Computed values

DD-r2SCAN run on beta-Si3N4 (space group P63/m), Ti on Si's site, net spin 1 μB at charge -1 and 2 μB at charge -2 finished: configuration-coordinate difference ΔQ between the q = -1 and q = -2 equilibrium geometries = 1.58 amu^½ Å, peak atomic displacement for the -1/-2 charge-state pair = 0.17 Å